Eliashberg theory (on r2SCAN's linear response, with PBEsol's spin-orbit correction) run on Hf2Zr3N4 (C2/m, No. 12), spin-orbit: if heavy finished: r2SCAN superconducting coherence length in the clean limit, including any spin-orbit correction = 46 nm, spread of the SC gap Δ(k) over the FS (r2SCAN, incl. any SOC correction) = 52 %, electron–phonon coupling constant times mean square phonon energy (r2SCAN, including any spin–orbit correction) = 948 meV²
HSE06 run on AgIn2SbTe2 (I-4m2) finished: calculated band gap E_g = 0.50 eV
r2SCANh run on antifluorite Na2O finished: electronic part of the relative permittivity (ε_el) = 2.70, lowest optical phonon frequency ω_opt(Γ) = 247 cm-1, maximum zone-center phonon frequency with LO-TO splitting = 461 cm-1
linear response in r2SCAN run on A15 V3As finished: electron-phonon mass enhancement parameter λ at the r2SCAN level = 0.41